DFT results

Q: What does WC give for the Sc-Pd-Pt-Zn compound Sc2Pd2Pt2Zn3 (Cm, monoclinic) (remark: doubtful: it includes the strain energy of another functional's geometry)?
A: The Sc2Pt4Zn3–Sc2Pd4Zn3 mixing energy (C2/m endmembers as reference) is -9.585 meV atom⁻¹.